DFT results

[r2SCAN] Co [P6_3/mmc], in uniaxial strain normal to (0001), lateral lattice held (remark: not checked against measurements; this functional wrongly puts hcp cobalt above fcc, which may make its peak early; in PBEsol an instability sets in before the peak): ideal strength with lateral strains fixed at zero (first peak in true stress) = 37.1 GPa, critical engineering strain ε_c at peak tensile stress = 30 %
[r2SCAN] TiAl [P4/mmm], L10 structure, in uniaxial strain normal to (110), lateral lattice held (remark: not checked against measurements; in r2SCAN an instability sets in before the peak): ideal strength with lateral strains fixed at zero (first peak in true stress) = 21.0 GPa, critical engineering strain ε_c at peak tensile stress = 30 %, ideal-strength-to-longitudinal-modulus ratio (σ_ideal/M) = 0.098
[RPBE] Al3Sc [Pm-3m], L12 structure, in uniaxial strain normal to (100), lateral lattice held (remark: not checked against measurements; in r2SCAN an instability sets in before the peak): ideal strength with lateral strains fixed at zero (first peak in true stress) = 16.3 GPa, critical engineering strain ε_c at peak tensile stress = 30 %